r²SCAN+U+V (U and V by linear response) predicts that As2Mn3 in No. 164 (element: Mn) has a largest atomic magnetic moment from r²SCAN+U+V of 4.58 Bohr magnetons.